First-principles data

Within DFT (r2SCAN), a single aluminum vacancy near the interface of fully strained Al0.25Ga0.75N on (0001)-oriented GaN (in Al0.25Ga0.75N, 1.6 Å from interface 1 (GaN (0001), Ga face, against Al0.25Ga0.75N), 4 N first neighbours) (remark: one site in one model; a broken-symmetry spin state; the same calculation in HSE06 missed its lab check) is found to have a Hubbard U of the defect level, U_eff, with q = 0 as the middle charge state of 0.93 eV.
V_O near the interface of orthorhombic Hf0.5Zr0.5O2 with its (100) face on amorphous Al2O3 (o-Hf0.5Zr0.5O2, 2.1 Å from interface 1, 2×Hf + 1×Zr coordination) was studied in hybrid DFT (HSE06) (remark: one site in one model; this method missed its lab check), where its Hubbard U of the defect level, U_eff, with q = +1 as the middle charge state equals 0.33 eV, its Hubbard U of the defect level, U_eff, with q = 0 as the middle charge state equals 1.07 eV and its Hubbard U of the defect level, U_eff, with q = -1 as the middle charge state equals -0.36 eV.
a Ga vacancy near the interface of SiO2 on polar Al0.25Ga0.75N (1.2 Å inside Al0.25Ga0.75N from its N-polar (000-1) interface with SiO2 (interface 2), bonded to 4 N) was studied in hybrid DFT (HSE06) (remark: one site in one model; includes a wider rearrangement of the stack; not converged with the cell's size; this method missed its lab check), where its Hubbard U of the defect level, U_eff, with q = +1 as the middle charge state equals 0.16 eV.
Within HISS, a Ga vacancy near the interface of Al2O3 on As-terminated In0.5Ga0.5As(001) (5.4 Å into the In0.5Ga0.5As from interface 1, the upper As-terminated (001) face of In0.5Ga0.5As against Al2O3, at a site bonded to 4 As) (remark: one site in one model; the defect moves or rebonds away from this site; the same calculation in HSE06 missed its lab check) is found to have a Hubbard U of the defect level, U_eff, with q = +2 as the middle charge state of -0.49 eV.
Within TASK, the oxygen vacancy near the interface between amorphous Al2O3 and ZnO(11-20) (distance to interface 2 = 2.3 Å, in a-Al2O3, Al coordination number 3) (remark: one site in one model; a nearby site is lower; a lower state of another sort isn't counted; not converged with the cell's size; a lower structure may be missing; the same calculation in HSE06 missed its lab check) is found to have a Hubbard U of the defect level, U_eff, with q = +1 as the middle charge state of 1.24 eV.
near-interface C interstitial in Si4O5N2/Si(001) (0.7 Å into the Si from interface 2, bonded to 1 H + 3 Si at charge +2, bonded to 3 Si at charge -2) was studied in HISS (remark: one site in one model; the defect moves or rebonds away from this site; the same calculation in HSE06 missed its lab check), where its Hubbard U of the defect level, U_eff, with q = +1 as the middle charge state equals 0.06 eV.
substitutional C on the Si site near the SiO2/4H-SiC(1-100) interface (0.3 Å deep in the a-SiO2 layer measured from interface 1, bonded to 1 C and 3 O) was studied in hybrid DFT (HSE06) (remark: one site in one model; involves a charge that breaks a bond of the interface's own; this method missed its lab check), where its Hubbard U of the defect level, U_eff, with q = 0 as the middle charge state equals 4.52 eV.
a Ge vacancy near the interface between SiO2 and relaxed Si0.25Ge0.75(001) (Si0.25Ge0.75 side of interface 2, d = 3.3 Å, NN = 3 Ge + 1 Si) was studied in HISS (remark: one site in one model; a nearby site is lower; a lower state of another sort isn't counted; the same calculation in HSE06 missed its lab check), where its Hubbard U of the defect level, U_eff, with q = 0 as the middle charge state equals 0.22 eV, its Hubbard U of the defect level, U_eff, with q = -1 as the middle charge state equals 0.76 eV and its Hubbard U of the defect level, U_eff, with q = -2 as the middle charge state equals 0.43 eV.
Within TASK, O vacancy near the amorphous Y2O3/amorphous SiO2 interface (distance to interface 1 = 1.3 Å, in a-Y2O3, Y coordination number 4) (remark: one site in one model; not converged with the cell's size; a lower structure may be missing; the same calculation in HSE06 missed its lab check) is found to have a Hubbard U of the defect level, U_eff, with q = +1 as the middle charge state of 0.56 eV.
a Ge vacancy defect near the (001) Ge/HfO2 interface (1.8 Å into the germanium beneath its HfO2-covered top (001) surface (interface 1), position bonded to 4 Ge) was studied in HISS (remark: one site in one model; the defect moves or rebonds away from this site; includes a wider rearrangement of the stack; not converged with the cell's size; the same calculation in HSE06 missed its lab check), where its Hubbard U of the defect level, U_eff, with q = +2 as the middle charge state equals 1.14 eV and its Hubbard U of the defect level, U_eff, with q = +1 as the middle charge state equals 0.98 eV.
C_Hf near the a-HfO2/a-SiO2 interface (distance to interface 2 = 0.1 Å, in a-SiO2, O coordination number 7) was studied in DFT (r2SCAN) (remark: one site in one model; includes a wider rearrangement of the stack; not converged with the cell's size; the same calculation in HSE06 missed its lab check), where its Hubbard U of the defect level, U_eff, with q = 0 as the middle charge state equals 3.88 eV, its Hubbard U of the defect level, U_eff, with q = -1 as the middle charge state equals -2.02 eV, its Hubbard U of the defect level, U_eff, with q = -2 as the middle charge state equals 2.40 eV and its Hubbard U of the defect level, U_eff, with q = -3 as the middle charge state equals -0.88 eV.
an O monovacancy close to the am-SiO2/beta-Ga2O3(010) heterointerface (distance to interface 1 = 4.3 Å, in a-SiO2, Si coordination number 2) was studied in TASK (remark: one site in one model; a nearby site is lower; a lower state of another sort isn't counted; not converged with the cell's size; the same calculation in HSE06 missed its lab check), where its Hubbard U of the defect level, U_eff, with q = +1 as the middle charge state equals -1.63 eV.
Within DD-PBE0, a-In-Zn-O (In:Zn = 5:1) containing an O_i defect (at a site where it rests at charge 0 as a peroxide ion, with O bonded to Zn at 1.98 Å, Zn at 2.05 Å, In at 2.22 Å, and O bonded to Zn at 2.01 Å, In at 2.42 Å, In at 2.44 Å) (remark: a learned potential made the glass; not checked against measurements, and a related check on crystals missed; a single hole may be bound too weakly; one site in one model; includes a lasting rearrangement of the glass; a lower form of another sort isn't counted) is found to have an effective correlation energy U of -1.18 eV.
Within hybrid DFT (HSE06), H_i near the Al2SiO5/GaN(0001) interface (N-face (000-1) GaN/amorphous Al2SiO5 interface 2, 2.8 Å on the a-Al2SiO5 side, bonded to 1 O in charge state +1, to 1 Al in charge state -1) (remark: one site in one model; its depth differs with its charge; this method missed its lab check) is found to have a Hubbard U of the defect level, U_eff, with q = 0 as the middle charge state of -3.98 eV.
interstitial O near the a-HfO2/a-In2O3 interface (2.9 Å past interface 2 into the amorphous In2O3, for q = +1 bound to 1 Hf + 2 In, for q = -2 bound to 4 In) was studied in TASK (remark: one site in one model; the defect moves or rebonds away from this site; a charge may be bound only by the small cell; its depth differs with its charge; the same calculation in HSE06 missed its lab check), where its Hubbard U of the defect level, U_eff, with q = 0 as the middle charge state equals 1.54 eV.
Within DFT (r2SCAN), Al_Hf near the a-HfO2/a-Al2O3 interface (distance to interface 2 = 1.1 Å, in a-HfO2, O coordination number 6) (remark: one site in one model; includes a wider rearrangement of the stack; involves a charge at which the stack's own anions bond to each other; not converged with the cell's size; the same calculation in HSE06 missed its lab check) is found to have a Hubbard U of the defect level, U_eff, with q = 0 as the middle charge state of 0.24 eV.
Within HISS, V_Al near the Si3N4/Al0.25Ga0.75N interface on the polar faces of Al0.25Ga0.75N (5.8 Å into the Al0.25Ga0.75N from interface 1, the metal face, (0001), of Al0.25Ga0.75N against Si3N4, site bonded to 4 N) (remark: one site in one model; the same calculation in HSE06 missed its lab check) is found to have a Hubbard U of the defect level, U_eff, with q = -1 as the middle charge state of 0.30 eV.
the N_O substitutional defect near the Al2O3/Al0.25Ga0.75N(0001) interface (4.7 Å from the Ga-face Al0.25Ga0.75N (0001) interface (interface 1) into the amorphous Al2O3, bonded to 3 Al) was studied in HISS (remark: one site in one model; includes a wider rearrangement of the stack; the same calculation in HSE06 missed its lab check), where its Hubbard U of the defect level, U_eff, with q = +2 as the middle charge state equals 2.27 eV, its Hubbard U of the defect level, U_eff, with q = +1 as the middle charge state equals -1.09 eV and its Hubbard U of the defect level, U_eff, with q = 0 as the middle charge state equals 1.04 eV.
Within HSE06 (relaxed in HSE06), interstitial O in amorphous InGaZnO4 of low density (5.53 g/cm³) (at a site where it rests at charge 0 as a peroxide ion, with O bonded to Ga at 1.94 Å, In at 2.19 Å, and O bonded to Ga at 2.02 Å, In at 2.14 Å) (remark: a learned potential made the glass; not checked against measurements, and a related check on crystals missed; one site in one model) is found to have an effective correlation energy U of -0.83 eV.
Within HISS, a Ge vacancy defect near the (001) Ge/GeO2 interface (0.9 Å into the Ge from interface 1, at a site bonded to 2 Ge + 2 O) (remark: one site in one model; the defect moves or rebonds away from this site; includes a wider rearrangement of the stack; the carrier is trapped on other atoms nearby; not converged with the cell's size; the same calculation in HSE06 missed its lab check) is found to have a Hubbard U of the defect level, U_eff, with q = -1 as the middle charge state of -0.84 eV.
Within hybrid DFT (HSE06), an In vacancy near the interface of pseudomorphic In0.5Ga0.5As on InP(001) (0.8 Å into the InP from interface 1, at a site bonded to 2 As + 2 P) (remark: one site in one model; the defect moves or rebonds away from this site; not converged with the cell's size; this method missed its lab check) is found to have a Hubbard U of the defect level, U_eff, with q = +2 as the middle charge state of -0.56 eV and a Hubbard U of the defect level, U_eff, with q = +1 as the middle charge state of 1.16 eV.
Within TASK, interstitial H near the interface of monoclinic ZrO2(001) on amorphous SiO2 (1.5 Å into the amorphous SiO2 from interface 1, bonded to 1 O at charge +1, bonded to 1 Si at charge -1) (remark: one site in one model; includes a wider rearrangement of the stack; the H stays a proton, with its electrons on the stack's own atoms; not converged with the cell's size; its depth differs with its charge; the same calculation in HSE06 missed its lab check) is found to have a Hubbard U of the defect level, U_eff, with q = 0 as the middle charge state of -3.20 eV.
Within hybrid DFT (HSE06), a Si vacancy defect near the (111) Si/Si3N4 interface (7.0 Å on the Si side of interface 1, site bonded to 4 Si atoms) (remark: one site in one model; a nearby site is lower; a lower state of another sort isn't counted; not converged with the cell's size; this method missed its lab check) is found to have a Hubbard U of the defect level, U_eff, with q = -1 as the middle charge state of 0.36 eV.
interstitial O near the a-HfO2/a-InGaZn4O7 interface (distance to interface 2 = 0.1 Å, in a-HfO2, CN(O) = 1 at q = +2, CN(Hf) = 2 and CN(In) = 1 at q = -2) was studied in DFT (r2SCAN) (remark: one site in one model; the defect moves or rebonds away from this site; not converged with the cell's size; its depth differs with its charge; the same calculation in HSE06 missed its lab check), where its Hubbard U of the defect level, U_eff, with q = -1 as the middle charge state equals -1.09 eV.
Within HISS, a V_O defect in the vicinity of the interface between HfO2/SiO2 and Si0.75Ge0.25(001) coherently strained to Si (a-SiO2, 2.5 Å from interface 1 = upper Si0.75Ge0.25(001) surface in contact with SiO2, 2×Si coordination) (remark: one site in one model; the same calculation in HSE06 missed its lab check) is found to have a Hubbard U of the defect level, U_eff, with q = +1 as the middle charge state of -2.04 eV.
Within hybrid DFT (HSE06), Zn on Si's site near the interface of amorphous SiO2 on amorphous InGaZnO4 (model 2) (1.6 Å into the amorphous SiO2 from interface 2, at a site bonded to 4 O) (remark: one site in one model; includes a wider rearrangement of the stack; involves a charge at which the stack's own anions bond to each other; not converged with the cell's size; this method missed its lab check) is found to have a Hubbard U of the defect level, U_eff, with q = +1 as the middle charge state of 0.87 eV and a Hubbard U of the defect level, U_eff, with q = 0 as the middle charge state of 0.26 eV.
Zn on Hf's site near the interface of amorphous HfO2 on amorphous InGa3Zn2O8 (1.3 Å into the amorphous HfO2 from interface 2, at a site bonded to 6 O) was studied in HISS (remark: one site in one model; a broken-symmetry spin state; the same calculation in HSE06 missed its lab check), where its Hubbard U of the defect level, U_eff, with q = 0 as the middle charge state equals 0.67 eV.
Within TASK, an O vacancy near the interface of amorphous Al2O3 on monolayer MoS2 (distance to interface 2 = 5.3 Å, in a-Al2O3, Al coordination number 3) (remark: one site in one model; a nearby site is lower; a lower state of another sort isn't counted; not converged with the cell's size; a lower structure may be missing; the same calculation in HSE06 missed its lab check) is found to have a Hubbard U of the defect level, U_eff, with q = +1 as the middle charge state of -1.54 eV.
Within HISS, an O vacancy near the interface of amorphous HfO2 on monolayer WSe2 (distance to interface 1 = 4.6 Å, in a-HfO2, Hf coordination number 4) (remark: one site in one model; a lower structure may be missing; the same calculation in HSE06 missed its lab check) is found to have a Hubbard U of the defect level, U_eff, with q = +1 as the middle charge state of -0.33 eV.
Within DFT (r2SCAN), a single aluminum vacancy near the interface of fully strained Al0.5Ga0.5N on (0001)-oriented GaN (in Al0.5Ga0.5N, 4.1 Å from interface 1 (GaN (0001), Ga face, against Al0.5Ga0.5N), 4 N first neighbours) (remark: one site in one model; the defect moves or rebonds away from this site; a broken-symmetry spin state; the same calculation in HSE06 missed its lab check) is found to have a Hubbard U of the defect level, U_eff, with q = +1 as the middle charge state of 0.23 eV.
N on Si's site near the interface of pseudomorphic Si0.75Ge0.25 on Si(001) (depth 3.1 Å in Si0.75Ge0.25 from interface 1, 4 Si nearest neighbours) was studied in HISS (remark: one site in one model; the same calculation in HSE06 missed its lab check), where its Hubbard U of the defect level, U_eff, with q = 0 as the middle charge state equals 0.77 eV.
N on O's site in amorphous Ga-Zn oxide (Ga:Zn = 2:1) (mean over sites) was studied in hybrid DFT (HSE06) (remark: a learned potential made the glass; not checked against measurements, and a related check on crystals missed; a single hole may be bound too weakly), where its effective correlation energy U equals 0.09 eV.